First-principles data

| Crystal | Case | Theory | Remark | Result |
|---|---|---|---|---|
| lone Na atom on a substrate-free h-BN monolayer having a single vacancy at an B site | - | rev-vdW-DF2 on r²SCAN+rVV10 geometries | the same calculation in r2SCAN+rVV10 missed its lab check | binding energy (at its deepest site, against the free atom, positive if bound) 4.09 eV; energy relative to the free atom (at the transition state for passing through) -1.08 eV; energy relative to an adatom on the pristine sheet (at its deepest site) -3.94 eV; energy relative to an adatom on the pristine sheet (at the transition state for passing through) -0.92 eV |
| reactant complex of the gas-phase oxidative addition RhCp + CH4 → RhH(CH3)Cp | total spin 1 | PBE0-D3(BJ)//ωB97X-D3(BJ) | not checked against measurements | enthalpy at 298 K relative to the separated reactants -43.5 kJ/mol |
| isolated neutral Sr–Zr atom pair | head-on impact, CM-frame energies, lowest electronic state obtained | scalar-relativistic r²SCAN | not checked against measurements; r2SCAN's free Zr atom has a configuration that isn't the lowest in CCSD(T) | distance of closest approach (at 1 eV) 2.224 Å; distance of closest approach (at 3 eV) 2.030 Å; distance of closest approach (at 10 eV) 1.745 Å; distance of closest approach (at 30 eV) 1.476 Å; distance of closest approach (at 100 eV) 1.176 Å |
| gaseous RhMeCl⁺ | cation of: chloro(methyl)rhodium | ωB97M-V//ωB97X-D3(BJ) | - | ground-state spin multiplicity 3 |
| MoCl5 adsorbed on amorphous SiO2 with 4.1 OH per nm² | coverage 0.69 per nm², intact | r²SCAN+rVV10 | one small patch, and a learned potential made the glass; the surface is metastable, as it has a lower form | net Bader charge on the adsorbate -0.04 e; vacuum level shift on adsorption 0.16 eV; magnitude of the adsorbate's Hirshfeld spin moment 0.97 μB |
| reaction Sc(Me-amd)3(g) + 3 Al(C2H5)3(g) → Al3Sc(s) + 3 CH3CHNCH3(g) + 9 C2H4(g) + 3 HCN(g) + 6 H2(g) | Me-amd: N,N'-dimethylacetamidinate | ωB97M(2) with measured sublimation enthalpies and rev-vdW-DF2's formation energy of the solid | the same calculation in ωB97M-V missed its lab check | reaction enthalpy at 298 K 14.55 eV |
| an adlayer of PhMe on Mo(110) | 1.12 nm² cell | rev-vdW-DF2 | not checked against measurements; a forced packing, past saturation | mean adsorption energy per adsorbate (negative if bound) (3.6 per nm²) -1.19 eV |
| 4H-SiC | As-on-Si substitution neighboring an O-on-C substitution, energetically preferred configuration in each charge state | HSE06 | the pair may not be bound; not checked against measurements | relaxation volume (charge +3, Fermi level at the valence band top) 1.7 Å³; relaxation volume (charge +3, Fermi level at the conduction band bottom) 2.8 Å³; slope of the formation energy with tensile biaxial strain in the (001) plane (charge +3, Fermi level at the valence band top) -112 meV/%; slope of the formation energy with tensile strain under uniaxial stress along [100] (charge +3, Fermi level at the valence band top) -44 meV/% |